Simulation summary

When BaSiF6 (space group R-3m) is calculated with HSE06+BSE, the ground-state direct-exciton binding energy is 1.652 eV and the RI at 589 nm (incl. excitons) is 1.526.
When GaAl2N3 (space group P-3m1) is calculated with PBEsol on HSE06 bands with spin–orbit coupling, the mobility of holes parallel to the basal plane at T = 300 K is 33.30 cm2/V·s, the μh,c (300 K) is 30.96 cm2/V·s, the hole mobility along the stress direction at 300 K is 33.30 cm2/V·s and the mean transverse hole mobility μh (⊥ loading axis, T = 300 K) is 32.13 cm2/V·s.
We ran DFT (PBEsol) on NiAs-type baria (+2% biaxial strain in the (10-10) plane) and found that its V/N is 20.3 Å3/atom.
We ran TASK on Al2BP2As (space group P3m1) (remark: doubtful) and found that its effective mass of electrons is 0.34 m0.
We ran rMGGAC on NaAsSe2 (space group R-3m) and found that its effective mass of electrons is 0.21 m0.
We ran r2SCAN meta-GGA on ordered SrZnInAl1.5Ga0.5 (space group C2) (remark: without LO-TO splitting) and found that its top zone-centre optical mode is 320 1/cm.
When KInSe2 (space group I-4m2) is calculated with RPA@r2SCAN, the formation enthalpy is -1.05 eV per atom.
When MnCr2Se4 (space group P-1) is calculated with DFT (PBEsol), the unit-cell edge length a is 3.570 angstrom, the b lattice parameter is 6.234 angstrom, the lattice parameter c is 6.778 angstrom, the density is 6.101 g/cm³ and the ⟨dNN⟩ is 2.495 angstrom.